DFT results

We ran GGA-PBEsol on tetragonal IrCoNb2Si2 (P-4m2, No. 115) and found that its hole eff. mass (directional harmonic avg.) is 0.425 mₑ. When cubic AlLiRb2H6 (Fm-3m, No. 225) is calculated with r²SCAN, the hole eff. mass (directional harmonic avg.) is 0.705 mₑ and the optical transition energy (median) is 7.255 eV.